DFT results

Compound	Theory	Activation barrier from the adsorbed reactant [eV]
ring-opening reaction of cyclo[CCCHCCH(O)CH]* to adsorbed CHCCCHCCHO over Ir(100)	RPBE//rev-vdW-DF2	0.58